Computed values

- monoclinic Ba₂CN₂Br₂ [No. 12], biaxially strained by -1% in the (001) plane: PBEsol ΔE vs. the undeformed cell 0.713 meV/atom, mean in-plane stress σ∥ (positive = tensile) -0.447 GPa
- HfGeO4 [Cmmm], +2% biaxial strain in the (001) plane: WC ΔE vs. the undeformed cell 10.14 meV/atom, mean in-plane stress σ∥ (positive = tensile) 7.005 GPa
- Ti3Pt [Pm-3n], +2% biaxial strain in the (111) plane, other dimensions held: MEAM (force field) ΔE vs. the undeformed cell 13.74 meV/atom, mean in-plane stress σ∥ (positive = tensile) 6.361 GPa
- triclinic ordered Mg₀.₅Zn₀.₅SiSb₁.₅P₀.₅ [No. 1], +1.6% [001] uniaxial strain, lateral dimensions fixed: PBEsol ΔE vs. the undeformed cell 2.069 meV/atom, uniaxial stress σ (positive in tension) 1.584 GPa